[PBE-D3] Hf in OFF-type silica with 0 Ge: CH₃CN binding energy = 97.7 kJ mol⁻¹, density = 1.75 g/cm3, maximum diameter of a sphere that can diffuse through = 5.9 Å